First-principles data

DFT (r2SCAN) gives an O atom (bonded to 1 In and 2 Zn; 2.98 Å from the defect) at interstitial H (charge +1; as a hydroxyl; nearest metals Zn at 2.4 Å, Ga at 2.5 Å, Zn at 2.7 Å, Zn at 3.3 Å and Zn at 3.3 Å) in amorphous InGaZnO4 of low density (4.75 g/cm³) (remark: not checked against measurements; a learned potential made the glass; includes a lasting rearrangement of the glass; without the cell's charged background, about 0.2 eV higher per unit of positive charge; with the core hole its sign may differ) an initial-state ΔBE(O 1s) vs. the O mean in the defect-free film of -0.17 eV and an O 1s binding energy shift in the initial-state approximation, relative to the same atom without the defect of 0.43 eV.